Compound; System; Theory; Remark; Shift of the vacuum level from the unmodified surface, relative to the potential deep in the slab [eV]
structurally rearranged, initially clean (001) face of monoclinic HfO2 with 5.7 oxygen atoms per square nanometer each replaced by 2 Cl; A = 1.05 nm² per surface cell; rev-vdW-DF2//r2SCAN+rVV10; a rebuilt layer, which a real surface needn't reach; 0.36
originally adsorbate-free amorphous Al2O3 following an uptake of 2.7 HF per nm²; A = 1.11 nm² per surface cell; HSE06//r2SCAN+rVV10; "a rebuilt layer, which a real surface needn't reach; one patch of a glass that a learned potential made"; 0.66
F-substituted α-cristobalite SiO2(101) (4.9 F/nm² before substitution, 0.6 O/nm² removed, 2 F added per O removed); A = 1.63 nm² per surface cell; HSE06//r2SCAN+rVV10; -; 0.04
β-Si3N4(0001) bearing 6.0 NH2 and 6.0 NH per nm², following the adsorption of 5.3 HCl per nm²; A = 1.50 nm² per surface cell; rev-vdW-DF2//r2SCAN+rVV10; -; 1.40
initially clean Si(100)-p(2×2) with buckled dimers after adsorption of 1.7 HCl molecules per nm²; A = 1.18 nm² per surface cell; rev-vdW-DF2//r2SCAN+rVV10; r2SCAN+rVV10 missed its lab check on level shifts; 0.19
AlN(10-10), with one F on each top Al and one H on each top N, after adsorbing 6.5 HF per nm²; A = 0.93 nm² per surface cell; rev-vdW-DF2//r2SCAN+rVV10; a rebuilt layer, which a real surface needn't reach; -0.72